Relaxed structures from a DFT study of C on Si's site near the interface of SiO2 on the polar faces of 4H-SiC (model 3)

They can include metastable forms and reference structures, such as a clean host or a free molecule. Learned potentials proposed many of the starting structures, and made any amorphous part.

A periodic cell (C92H8O62Si118, charge -2), relaxed in r2SCAN:
280
Lattice="11.0972 0 0 -0.4268 11.089 0 -0.2774 0.1456 26.3739" pbc="T T T"
C 4.074 4.486 0.63
C 3.234 7.538 0.588
C 8.024 0.801 0.682
C 5.021 1.562 0.736
C 10.124 3.022 0.728
C 7.12 3.782 0.688
C 1.148 5.182 0.74
C 5.447 9.676 0.68
C 0.19 0.125 0.842
C 9.278 5.985 0.787
C 6.281 6.723 0.762
C 0.302 8.177 0.779
C 8.48 9.017 0.83
C 1.956 2.042 0.946
C 2.264 10.616 0.897
Si 9.802 1.272 1.258
Si 6.731 2.042 1.315
Si 3.618 2.706 1.279
Si 0.78 3.389 1.3
Si 8.849 4.25 1.306
Si 5.817 4.982 1.305
Si 2.835 5.755 1.26
Si -0.109 6.446 1.345
Si 8.011 7.228 1.335
Si 4.981 7.968 1.29
Si 1.974 8.754 1.338
Si 4.126 10.948 1.302
Si 10.231 9.489 1.399
Si 7.135 10.211 1.371
C 1.622 0.611 1.527
C 1.611 0.558 3.146
C 9.72 1.291 3.194
C 6.728 2.043 3.213
C 3.753 2.791 3.217
C 0.726 3.527 3.234
C 8.847 4.255 3.212
C 5.851 4.998 3.202
C 2.872 5.749 3.177
C -0.107 6.473 3.241
C 8.004 7.232 3.229
C 4.995 7.957 3.196
C 2.029 8.69 3.236
C 7.146 10.182 3.25
C 4.167 10.91 3.211
C 10.161 9.437 3.281
Si 6.291 0.323 3.845
Si 3.305 1.068 3.814
Si 0.333 1.793 3.818
Si 8.442 2.524 3.822
Si 5.438 3.271 3.831
Si 2.447 4.007 3.809
Si 10.563 4.746 3.844
Si 7.57 5.49 3.823
Si 4.572 6.23 3.819
Si 1.599 6.967 3.842
Si 6.711 8.45 3.836
Si 3.729 9.191 3.838
Si 8.871 10.671 3.85
Si 9.721 7.712 3.858
Si 0.766 9.942 3.858
C 6.295 0.313 5.747
C 3.305 1.053 5.735
C 0.332 1.786 5.739
C 8.44 2.527 5.735
C 5.45 3.272 5.739
C 2.458 4.02 5.73
C 7.575 5.49 5.733
C 4.582 6.23 5.729
C 6.715 8.441 5.741
C 3.735 9.186 5.746
C 10.566 4.756 5.754
C 1.605 6.97 5.752
C 9.716 7.709 5.762
C 0.76 9.933 5.77
C 8.861 10.661 5.755
Si 6.728 2.039 6.346
Si 3.735 2.783 6.339
Si 0.755 3.52 6.35
Si 8.863 4.258 6.346
Si 5.865 4.998 6.344
Si 1.607 0.567 6.377
Si 9.722 1.297 6.352
Si 2.88 5.736 6.358
Si -0.1 6.478 6.371
Si 8.006 7.215 6.354
Si 5.008 7.95 6.357
Si 2.031 8.692 6.376
Si 10.146 9.434 6.376
Si 7.151 10.164 6.357
Si 4.157 10.912 6.355
C 9.721 1.292 8.246
C 6.724 2.03 8.238
C 3.733 2.78 8.24
C 8.87 4.26 8.239
C 5.863 5 8.24
C 8.014 7.215 8.25
C 1.605 0.564 8.288
C 0.76 3.52 8.261
C 2.881 5.737 8.262
C -0.09 6.487 8.275
C 5.008 7.947 8.258
C 2.032 8.69 8.284
C 10.149 9.432 8.288
C 7.157 10.152 8.256
C 4.159 10.905 8.255
Si 7.157 3.765 8.832
Si 10.992 0.069 8.914
Si 8.013 0.794 8.852
Si 5.004 1.547 8.861
Si 2.04 2.292 8.902
Si 10.148 3.013 8.862
Si 4.152 4.499 8.874
Si 1.179 5.247 8.897
Si 9.3 5.99 8.872
Si 6.307 6.726 8.862
Si 3.303 7.452 8.908
Si 0.33 8.208 8.93
Si 8.446 8.928 8.906
Si 5.443 9.671 8.873
Si 2.457 10.414 8.903
C 8.006 0.779 10.734
C 7.163 3.764 10.702
C 6.319 6.726 10.748
C -0.111 0.074 10.838
C 4.996 1.544 10.755
C 2.046 2.297 10.823
C 10.15 3.002 10.751
C 4.147 4.498 10.778
C 1.177 5.25 10.809
C 9.319 5.993 10.766
C 3.299 7.444 10.83
C 8.458 8.916 10.832
C 5.444 9.661 10.769
C 2.458 10.416 10.81
C 0.338 8.22 10.864
Si 6.724 2.03 11.281
Si 8.882 4.256 11.307
Si 5.876 4.995 11.303
Si 1.609 0.568 11.434
Si 9.67 1.301 11.421
Si 0.741 3.524 11.407
Si 8.026 7.17 11.431
Si 5.024 7.929 11.388
Si 7.157 10.149 11.385
Si 4.174 10.901 11.391
Si 3.761 2.788 11.461
Si 2.873 5.711 11.468
Si -0.084 6.488 11.459
Si 2.051 8.707 11.489
Si 10.152 9.448 11.51
C 6.72 2.007 13.096
C 8.911 4.266 13.133
C 5.861 4.997 13.123
C 1.612 0.599 13.323
C 0.712 3.529 13.293
C 5.032 7.891 13.268
C 7.144 10.122 13.268
C 4.198 10.894 13.284
C 9.617 1.31 13.353
C 2.87 5.686 13.438
C -0.057 6.498 13.387
C 8.033 7.122 13.363
C 2.086 8.732 13.433
C 3.796 2.792 13.451
C 10.159 9.473 13.482
Si 6.332 0.347 13.787
Si 0.244 1.805 13.841
Si 6.745 8.363 13.845
Si 3.366 1.034 13.922
Si 8.289 2.665 13.86
Si 5.653 3.312 13.891
Si 10.517 4.771 13.89
Si 7.541 5.277 13.881
Si 4.639 6.146 13.868
Si 2.392 3.924 14.043
Si 1.658 7.005 14.04
Si 9.721 7.695 14.017
Si 3.861 9.17 13.97
Si 8.782 10.672 14.005
Si 0.812 10.004 14.071
C 7.17 3.74 15.111
O 6.467 0.576 15.406
O 3.429 0.852 15.547
O 0.098 1.867 15.455
O 10.214 4.834 15.523
O 4.867 5.933 15.48
H 9.705 7.661 15.5
O 6.713 8.254 15.471
O 4.234 9.145 15.605
O 8.464 10.687 15.642
O 2.051 3.641 15.68
O 1.791 7.196 15.679
O 1.023 10.252 15.719
H 7.176 3.731 16.197
Si 1.015 2.649 16.526
Si 5.559 8.74 16.501
Si 7.123 11.114 16.48
Si 2.41 0.171 16.606
Si 10.518 4.883 17.113
Si 4.739 6.023 17.083
Si 1.887 6.745 17.235
O 1.711 1.452 17.342
O 6.304 9.949 17.283
O 7.943 1.179 17.516
O -0.005 3.421 17.514
O 0.619 5.847 17.495
O 3.201 5.858 17.493
O 5.234 7.517 17.507
O 5.54 4.829 17.797
O 2.736 10.534 17.819
O 9.337 5.498 18.031
O 1.845 7.844 18.414
Si 7.667 1.633 19.035
O 7.098 3.156 19.038
Si 5.775 4.071 19.217
O 10.535 7.621 19.424
Si 2.606 10.52 19.441
Si 9.626 6.259 19.473
O 4.516 3.142 19.633
O 6.561 0.663 19.729
Si 0.933 8.2 19.729
O 1.18 9.813 19.835
O 9.053 1.527 19.853
O 3.851 9.59 19.912
O 8.172 6.704 19.99
O 3.107 0.924 20.074
O 6.007 5.213 20.329
O 10.369 5.148 20.39
O 5.877 7.864 20.496
Si 3.886 2.166 20.787
Si 6.78 6.558 20.793
Si 4.785 8.922 21.057
O 1.389 7.584 21.157
Si 6.325 0.584 21.353
Si 9.15 1.577 21.488
O 5.068 1.542 21.699
O 2.942 3.045 21.747
O 5.57 10.146 21.775
O 9.448 3.12 21.857
Si 10.332 4.456 21.865
O 7.65 1.198 22.021
O 3.821 8.108 22.049
O 10.234 0.574 22.081
O 2.828 5.673 22.108
Si 2.482 7.245 22.314
O 0.707 4.171 22.423
O 7.106 6.388 22.361
Si 2.299 4.231 22.641
O 9.609 5.525 22.818
O 8.605 9.793 23.23
Si 8.239 6.046 23.463
Si 9.73 11.099 23.652
O 2.008 7.579 23.853
O 2.687 4.156 24.221
O 0.271 1.251 24.29
O 8.64 7.36 24.277
Si 8.034 8.851 24.373
O 8.983 0.803 24.508
O 7.708 4.979 24.528
O 6.409 8.652 24.509
O -0.39 10.045 24.529
O 5.25 4.129 24.63
O 7.137 2.455 24.672
O 3.922 9.118 24.679
O 5.876 11.156 24.689
O 4.036 6.389 24.786
Si 3.881 4.801 25.144
Si 3.147 7.735 25.059
Si 7.573 0.995 25.19
Si 6.738 3.892 25.211
Si 5.348 9.701 25.186
Si 0.672 0.204 25.448
O 8.419 9.486 25.813
O 1.795 10.846 25.84
H 4.716 1.687 26.012
H 9.899 3.154 26.002
H 0.828 5.337 26.013
H 6.032 6.871 26.041
H 9.033 6.156 26.072
H -0.011 8.375 26.055

A periodic cell (C92H8O62Si118, charge -1, net moment 1 μB), relaxed in r2SCAN:
280
Lattice="11.0972 0 0 -0.4268 11.089 0 -0.2774 0.1456 26.3739" pbc="T T T"
C 4.082 4.483 0.607
C 3.246 7.531 0.584
C 8.046 0.798 0.67
C 5.027 1.538 0.708
C 10.123 3.015 0.735
C 7.123 3.775 0.674
C 1.152 5.18 0.743
C 6.293 6.721 0.749
C 5.463 9.673 0.677
C 9.288 5.973 0.78
C 0.319 8.168 0.792
C 8.514 9.015 0.816
C 0.17 0.096 0.877
C 1.92 2.009 0.884
C 2.281 10.543 0.958
Si 9.794 1.27 1.302
Si 6.739 2.038 1.312
Si 3.693 2.722 1.276
Si 8.841 4.25 1.319
Si 5.83 4.985 1.303
Si 2.846 5.753 1.266
Si 8.023 7.218 1.333
Si 4.993 7.959 1.297
Si 4.141 10.924 1.319
Si 0.719 3.451 1.373
Si -0.11 6.441 1.363
Si 1.992 8.705 1.394
Si 10.244 9.461 1.431
Si 7.155 10.202 1.364
C 1.618 0.542 1.579
C 1.614 0.551 3.149
C 9.719 1.284 3.201
C 6.725 2.031 3.195
C 3.725 2.774 3.175
C 0.736 3.51 3.241
C 8.847 4.245 3.208
C 5.85 4.988 3.188
C 2.876 5.739 3.173
C -0.104 6.46 3.243
C 8.01 7.224 3.217
C 5.002 7.948 3.189
C 7.158 10.171 3.232
C 4.172 10.897 3.207
C 2.034 8.664 3.261
C 10.169 9.425 3.286
Si 3.313 1.048 3.829
Si 0.328 1.778 3.848
Si 8.435 2.519 3.839
Si 5.435 3.263 3.824
Si 2.453 4.01 3.83
Si 7.569 5.483 3.832
Si 4.576 6.223 3.829
Si 6.717 8.438 3.843
Si 6.298 0.309 3.851
Si 10.556 4.741 3.865
Si 1.601 6.948 3.873
Si 9.722 7.697 3.877
Si 3.737 9.174 3.859
Si 0.772 9.919 3.884
Si 8.873 10.657 3.868
C 6.297 0.304 5.734
C 3.306 1.046 5.725
C 0.333 1.776 5.739
C 8.436 2.518 5.729
C 5.44 3.261 5.715
C 2.459 4.01 5.725
C 7.573 5.481 5.725
C 4.582 6.221 5.722
C 6.718 8.432 5.732
C 3.739 9.176 5.745
C 10.566 4.743 5.751
C 1.605 6.955 5.759
C 9.717 7.697 5.761
C 0.765 9.926 5.767
C 8.863 10.652 5.751
Si 1.609 0.558 6.393
Si 9.719 1.289 6.368
Si 6.723 2.03 6.354
Si 3.734 2.775 6.356
Si 0.755 3.51 6.372
Si 8.859 4.249 6.361
Si 5.862 4.989 6.352
Si 2.884 5.727 6.378
Si -0.1 6.468 6.393
Si 8.005 7.205 6.369
Si 5.012 7.94 6.37
Si 2.035 8.681 6.393
Si 10.148 9.425 6.39
Si 7.151 10.155 6.365
Si 4.161 10.902 6.366
C 9.721 1.289 8.241
C 6.72 2.028 8.228
C 3.731 2.775 8.237
C 8.867 4.253 8.235
C 5.862 4.99 8.231
C 8.012 7.207 8.246
C 7.154 10.148 8.24
C 4.157 10.899 8.245
C 1.606 0.558 8.28
C 0.757 3.513 8.26
C 2.882 5.726 8.263
C -0.093 6.477 8.275
C 5.008 7.937 8.252
C 2.031 8.681 8.28
C 10.152 9.426 8.275
Si 7.155 3.763 8.849
Si 10.99 0.063 8.921
Si 8.01 0.789 8.854
Si 5.001 1.541 8.868
Si 2.038 2.286 8.915
Si 10.141 3.012 8.882
Si 4.156 4.493 8.896
Si 1.178 5.24 8.913
Si 9.296 5.98 8.892
Si 6.306 6.714 8.877
Si 3.303 7.444 8.92
Si 0.327 8.2 8.94
Si 8.447 8.928 8.904
Si 5.443 9.663 8.877
Si 2.455 10.406 8.91
C 8.004 0.778 10.717
C 4.99 1.537 10.744
C 7.16 3.763 10.707
C 6.314 6.715 10.748
C -0.113 0.071 10.823
C 2.042 2.292 10.816
C 10.139 3.005 10.76
C 4.153 4.494 10.789
C 1.174 5.244 10.807
C 9.312 5.984 10.769
C 3.295 7.438 10.825
C 8.459 8.925 10.793
C 5.441 9.654 10.757
C 2.452 10.408 10.802
C 0.333 8.213 10.856
Si 6.721 2.027 11.28
Si 1.603 0.564 11.434
Si 9.666 1.298 11.426
Si 0.735 3.519 11.415
Si 8.866 4.257 11.363
Si 5.886 4.988 11.358
Si 8.025 7.184 11.432
Si 5.024 7.92 11.392
Si 7.159 10.147 11.372
Si 4.17 10.893 11.386
Si 3.758 2.783 11.472
Si 2.872 5.703 11.479
Si -0.094 6.48 11.466
Si 2.046 8.698 11.493
Si 10.144 9.445 11.505
C 6.712 1.994 13.074
C 8.893 4.259 13.188
C 5.867 4.982 13.174
C 7.14 10.126 13.241
C 1.605 0.59 13.317
C 9.617 1.297 13.336
C 0.711 3.522 13.292
C 8.036 7.168 13.291
C 5.027 7.887 13.262
C 4.186 10.882 13.267
C 3.785 2.778 13.435
C 2.861 5.681 13.433
C -0.068 6.493 13.38
C 2.079 8.721 13.432
C 10.159 9.469 13.468
Si 6.323 0.338 13.757
Si 0.233 1.799 13.833
Si 6.756 8.361 13.812
Si 3.359 1.028 13.905
Si 8.262 2.642 13.897
Si 5.658 3.28 13.927
Si 10.509 4.764 13.892
Si 4.637 6.139 13.866
Si 2.391 3.913 14.034
Si 1.641 6.991 14.036
Si 9.69 7.691 13.986
Si 3.857 9.161 13.962
Si 8.779 10.668 13.979
Si 7.54 5.287 14.054
Si 0.802 9.996 14.059
C 7.124 3.571 15.152
O 6.421 0.504 15.382
O 6.711 8.284 15.444
O 3.422 0.847 15.532
O 0.094 1.865 15.451
O 10.294 4.833 15.537
O 4.793 5.957 15.489
H 9.665 7.647 15.472
O 4.219 9.138 15.602
O 8.461 10.688 15.62
O 2.06 3.634 15.679
O 1.756 7.166 15.685
O 1.015 10.24 15.713
H 7.15 3.632 16.232
Si 7.108 11.096 16.436
Si 1.018 2.645 16.515
Si 5.562 8.749 16.478
Si 2.402 0.167 16.582
Si 10.543 4.878 17.121
Si 4.719 6.058 17.08
Si 1.872 6.753 17.242
O 1.706 1.44 17.336
O 6.312 9.945 17.287
O 7.905 1.186 17.466
O 0.018 3.416 17.533
O 3.194 5.896 17.547
O 5.242 7.539 17.507
O 0.616 5.857 17.578
O 5.527 4.87 17.805
O 2.736 10.54 17.808
O 9.34 5.485 18.035
O 1.826 7.885 18.405
Si 7.609 1.651 18.957
O 7.056 3.169 19.026
Si 5.748 4.104 19.202
Si 9.639 6.28 19.439
O 10.511 7.666 19.429
Si 2.591 10.542 19.415
O 4.487 3.179 19.636
O 6.533 0.675 19.7
Si 0.915 8.239 19.706
O 9.002 1.576 19.791
O 1.163 9.85 19.837
O 3.835 9.62 19.924
O 8.189 6.692 20.007
O 3.084 0.944 20.067
O 6.006 5.214 20.352
O 10.425 5.199 20.379
O 5.886 7.876 20.5
Si 3.865 2.185 20.763
Si 6.784 6.563 20.778
Si 4.781 8.933 21.036
O 1.366 7.641 21.16
Si 6.287 0.596 21.31
Si 9.061 1.685 21.395
O 5.041 1.55 21.686
O 2.931 3.053 21.754
O 9.391 3.198 21.815
Si 10.346 4.496 21.826
O 5.58 10.155 21.765
O 10.161 0.697 22.041
O 7.621 1.209 21.999
O 3.827 8.114 22.044
O 2.772 5.7 22.098
Si 2.466 7.283 22.291
O 0.684 4.119 22.442
O 7.118 6.419 22.364
Si 2.286 4.249 22.621
O 9.641 5.549 22.811
O 8.761 9.672 23.27
Si 8.251 6.021 23.435
Si 9.525 11.091 23.478
O 2.011 7.619 23.851
O 2.687 4.181 24.206
O -0.121 11.048 24.187
O 8.675 7.306 24.302
Si 8.079 8.773 24.433
O 9.04 0.863 24.488
O 7.727 4.955 24.503
O 5.255 4.129 24.616
O 6.473 8.654 24.558
O 7.15 2.456 24.659
O 3.969 9.115 24.665
O 5.958 11.13 24.672
O 4.046 6.403 24.773
Si 3.157 7.749 25.049
Si 3.888 4.816 25.116
Si 7.594 1.018 25.197
Si 6.741 3.895 25.199
Si 5.376 9.701 25.199
Si 0.827 0.413 25.643
O 1.368 1.968 25.814
O 8.587 9.47 25.795
O 1.747 10.596 25.891
H 4.734 1.661 25.984
H 9.897 3.175 26.012
H 0.819 5.315 26.018
H 6.036 6.862 26.028
H 9.05 6.129 26.066
H 0.045 8.345 26.069

A periodic cell (C92H8O62Si118), relaxed in r2SCAN:
280
Lattice="11.0972 0 0 -0.4268 11.089 0 -0.2774 0.1456 26.3739" pbc="T T T"
C 4.086 4.476 0.608
C 3.248 7.525 0.589
C 8.049 0.789 0.673
C 5.03 1.53 0.71
C 10.126 3.007 0.738
C 7.128 3.768 0.674
C 1.155 5.172 0.745
C 5.465 9.665 0.68
C 9.29 5.966 0.784
C 6.295 6.714 0.753
C 0.322 8.161 0.795
C 8.516 9.008 0.819
C 0.174 0.089 0.881
C 1.923 2.001 0.886
C 2.284 10.536 0.962
Si 9.797 1.262 1.302
Si 6.743 2.03 1.311
Si 3.696 2.714 1.274
Si 8.844 4.242 1.318
Si 5.833 4.977 1.302
Si 2.849 5.745 1.265
Si 8.025 7.211 1.334
Si 4.995 7.951 1.297
Si 4.144 10.916 1.319
Si 0.722 3.443 1.372
Si -0.107 6.434 1.362
Si 1.994 8.698 1.395
Si 10.246 9.454 1.431
Si 7.157 10.194 1.365
C 1.62 0.534 1.582
C 1.616 0.543 3.153
C 9.721 1.276 3.205
C 6.727 2.023 3.198
C 3.728 2.766 3.177
C 0.739 3.502 3.244
C 8.85 4.237 3.212
C 5.853 4.98 3.19
C 2.878 5.732 3.175
C -0.101 6.453 3.246
C 8.013 7.217 3.221
C 5.004 7.941 3.193
C 7.16 10.163 3.236
C 4.175 10.89 3.211
C 2.036 8.657 3.266
C 10.171 9.418 3.29
Si 3.316 1.041 3.828
Si 0.33 1.77 3.847
Si 8.438 2.511 3.837
Si 5.438 3.255 3.822
Si 2.456 4.002 3.827
Si 7.572 5.476 3.83
Si 4.579 6.215 3.827
Si 6.719 8.431 3.842
Si 6.301 0.301 3.85
Si 10.558 4.734 3.862
Si 1.603 6.941 3.87
Si 9.724 7.69 3.875
Si 3.74 9.167 3.858
Si 0.773 9.912 3.885
Si 8.875 10.649 3.868
C 6.3 0.295 5.74
C 3.307 1.038 5.729
C 0.335 1.769 5.743
C 8.438 2.511 5.733
C 5.443 3.253 5.718
C 2.462 4.002 5.727
C 7.576 5.474 5.728
C 4.585 6.215 5.724
C 6.72 8.426 5.737
C 3.74 9.169 5.75
C 10.569 4.736 5.753
C 1.607 6.949 5.761
C 9.72 7.691 5.765
C 0.765 9.918 5.774
C 8.864 10.644 5.757
Si 6.725 2.021 6.35
Si 5.864 4.982 6.346
Si 1.61 0.55 6.393
Si 9.72 1.28 6.365
Si 3.736 2.766 6.351
Si 0.758 3.503 6.366
Si 8.862 4.242 6.356
Si 2.885 5.721 6.372
Si -0.097 6.461 6.388
Si 8.007 7.199 6.364
Si 5.013 7.934 6.367
Si 2.037 8.674 6.391
Si 10.148 9.417 6.392
Si 7.154 10.147 6.367
Si 4.163 10.895 6.365
C 9.722 1.278 8.245
C 6.722 2.017 8.231
C 3.733 2.765 8.238
C 8.871 4.246 8.237
C 5.863 4.983 8.233
C 8.013 7.2 8.249
C 1.606 0.551 8.287
C 0.761 3.506 8.261
C 2.883 5.721 8.262
C -0.091 6.471 8.277
C 5.01 7.931 8.256
C 2.032 8.675 8.285
C 10.149 9.418 8.288
C 7.158 10.138 8.254
C 4.16 10.892 8.252
Si 7.156 3.751 8.835
Si 10.991 0.055 8.923
Si 8.012 0.78 8.857
Si 5.004 1.534 8.866
Si 2.041 2.278 8.911
Si 10.147 3 8.869
Si 4.153 4.484 8.881
Si 1.18 5.233 8.906
Si 9.299 5.977 8.881
Si 6.308 6.71 8.867
Si 3.305 7.438 8.915
Si 0.33 8.194 8.939
Si 8.446 8.914 8.914
Si 5.444 9.657 8.878
Si 2.457 10.4 8.91
C 8.005 0.768 10.731
C 7.161 3.753 10.699
C 6.317 6.713 10.746
C -0.113 0.062 10.836
C 4.994 1.533 10.752
C 2.045 2.286 10.822
C 10.149 2.99 10.751
C 4.146 4.486 10.777
C 1.175 5.238 10.809
C 9.317 5.981 10.766
C 3.297 7.432 10.828
C 8.456 8.904 10.83
C 5.442 9.649 10.765
C 2.455 10.404 10.807
C 0.336 8.208 10.862
Si 6.722 2.019 11.283
Si 8.88 4.244 11.311
Si 5.874 4.983 11.308
Si 1.607 0.557 11.437
Si 9.668 1.291 11.425
Si 0.739 3.513 11.411
Si 8.024 7.158 11.436
Si 5.022 7.918 11.39
Si 7.155 10.137 11.386
Si 4.171 10.89 11.39
Si 3.76 2.777 11.465
Si 2.872 5.7 11.472
Si -0.086 6.477 11.463
Si 2.049 8.696 11.491
Si 10.15 9.436 11.514
C 6.717 1.999 13.094
C 8.907 4.256 13.134
C 5.857 4.988 13.125
C 1.608 0.59 13.322
C 0.71 3.52 13.293
C 5.029 7.884 13.266
C 7.141 10.113 13.263
C 4.192 10.885 13.276
C 9.614 1.301 13.352
C 3.793 2.783 13.447
C 2.867 5.678 13.435
C -0.061 6.489 13.385
C 8.029 7.113 13.365
C 2.082 8.724 13.43
C 10.156 9.463 13.48
Si 6.325 0.336 13.775
Si 0.241 1.797 13.844
Si 6.741 8.355 13.847
Si 3.362 1.027 13.918
Si 8.285 2.656 13.861
Si 5.649 3.302 13.892
Si 10.515 4.761 13.889
Si 7.538 5.267 13.884
Si 4.634 6.141 13.866
Si 2.389 3.916 14.043
Si 1.653 6.997 14.037
Si 9.717 7.685 14.018
Si 3.856 9.163 13.966
Si 8.779 10.663 14.001
Si 0.809 9.995 14.07
C 7.165 3.73 15.111
O 6.448 0.558 15.393
O 3.426 0.85 15.542
O 0.093 1.866 15.457
O 10.213 4.829 15.521
O 4.856 5.939 15.479
H 9.704 7.652 15.502
O 6.704 8.255 15.473
O 4.225 9.145 15.601
O 8.458 10.681 15.637
O 2.051 3.639 15.678
O 1.781 7.193 15.676
O 1.02 10.245 15.718
H 7.171 3.723 16.197
Si 1.016 2.647 16.525
Si 5.547 8.746 16.498
Si 7.11 11.104 16.459
Si 2.406 0.17 16.596
Si 10.516 4.882 17.107
Si 4.717 6.041 17.077
Si 1.873 6.751 17.231
O 1.708 1.447 17.342
O 6.297 9.952 17.285
O 7.914 1.196 17.477
O 0.004 3.427 17.518
O 0.594 5.871 17.507
O 3.183 5.861 17.495
O 5.211 7.531 17.511
O 5.527 4.859 17.802
O 2.74 10.535 17.811
O 9.326 5.491 18.029
O 1.842 7.852 18.416
Si 7.618 1.658 18.976
O 7.061 3.175 19.025
Si 5.746 4.099 19.211
Si 9.634 6.273 19.447
O 10.52 7.65 19.419
Si 2.597 10.532 19.425
O 4.488 3.169 19.631
O 6.541 0.676 19.704
Si 0.922 8.221 19.712
O 9.012 1.583 19.801
O 1.169 9.833 19.829
O 3.845 9.614 19.921
O 8.187 6.686 20.014
O 3.086 0.936 20.067
O 5.997 5.219 20.348
O 10.425 5.18 20.364
O 5.89 7.875 20.507
Si 3.865 2.18 20.766
Si 6.783 6.56 20.79
Si 4.785 8.931 21.045
O 1.366 7.627 21.165
Si 6.292 0.595 21.317
Si 9.068 1.685 21.409
O 5.044 1.549 21.686
O 2.93 3.05 21.75
O 9.397 3.197 21.828
Si 10.352 4.495 21.826
O 5.582 10.155 21.769
O 10.165 0.689 22.047
O 7.625 1.21 22.003
O 3.824 8.115 22.047
O 2.784 5.696 22.101
Si 2.469 7.277 22.298
O 0.69 4.124 22.441
O 7.114 6.404 22.372
Si 2.292 4.246 22.622
O 9.647 5.565 22.791
O 8.76 9.664 23.274
Si 8.258 6.013 23.436
Si 9.527 11.081 23.483
O 2.01 7.613 23.855
O 2.696 4.172 24.206
O -0.118 11.035 24.191
O 8.674 7.296 24.309
Si 8.079 8.764 24.436
O 9.044 0.858 24.491
O 7.756 4.93 24.498
O 5.268 4.14 24.615
O 6.473 8.643 24.563
O 7.141 2.442 24.663
O 3.968 9.111 24.669
O 5.962 11.119 24.674
O 4.046 6.4 24.777
Si 3.895 4.812 25.115
Si 3.157 7.744 25.052
Si 7.596 1.008 25.198
Si 6.751 3.889 25.197
Si 5.377 9.692 25.2
Si 0.831 0.405 25.644
O 1.371 1.96 25.818
O 8.587 9.462 25.799
O 1.75 10.587 25.896
H 4.738 1.652 25.986
H 9.9 3.167 26.015
H 0.821 5.308 26.02
H 6.037 6.856 26.032
H 9.051 6.123 26.07
H 0.048 8.338 26.072
